{"formula": "Cs₂AlGaS₄", "sg": "C2", "case": "biaxially strained by +1.2% in the (001) plane", "xc": "rev-vdW-DF2", "volume [Å³ per atom]": 31.4}
{"formula": "Na₂LiFeF₆", "sg": "P3̄m1", "xc": "PBE+U", "lowest optical phonon frequency at Γ (imaginary shown as negative) [1/cm]": -141.3}
{"formula": "In₃P₂As", "sg": "P3m1", "xc": "GW (G₀W₀@PBE)", "theoretical smallest direct gap [eV]": 0.676}
{"formula": "MnNbVO₆", "sg": "R3", "xc": "PBE+U", "volume [Å³ per atom]": 13.2}
{"formula": "Ge₂Sc₂Te₅", "sg": "P3̄m1", "case": "uniaxial [11̄00] strain of +3%, laterally clamped", "xc": "HSEsol", "theoretical smallest direct gap [eV]": 1.050}
{"formula": "W₄SeTe₇", "sg": "P3m1", "xc": "rev-vdW-DF2", "remark": "doubtful", "me* [mₑ]": 0.52}
{"formula": "Ga₂Al₃As₅", "sg": "R3m", "xc": "LDA", "theoretical band gap [eV]": 0.82}
{"formula": "HfNb₂TiSi₈", "sg": "Cm", "xc": "SevenNet-0 (machine-learned potential)", "remark": "without LO-TO splitting", "highest optical phonon frequency at Γ [1/cm]": 373}
{"formula": "γ-germanium nitride", "case": "pressurized to 6 GPa", "xc": "r²SCAN", "remark": "doubtful", "mh* (harmonic average over directions) [mₑ]": 0.910}
{"formula": "YNbCoAu", "sg": "Amm2", "xc": "AM05", "D(E) averaged from about 0.2 eV below to about 0.2 eV above EF [states/eV per atom]": 0.547, "Fermi velocity averaged over the Fermi surface [10⁵ m/s]": 3.357}
{"formula": "PdFeGaAl", "sg": "P4mm", "xc": "GGA-PBEsol", "density [g cm⁻³]": 8.450, "average nearest-neighbour interatomic distance [Å]": 2.501, "unit cell dimension a [Å]": 2.941, "cell length c [Å]": 5.885, "Fe-site bond length averaged over the 8 nearest neighbours [Å]": 2.464}
{"formula": "MgCdS₂", "sg": "R3m", "case": "(0001)-plane biaxial strain: +2%, cell clamped out of plane", "xc": "GGA-PBE", "me* [mₑ]": 0.19}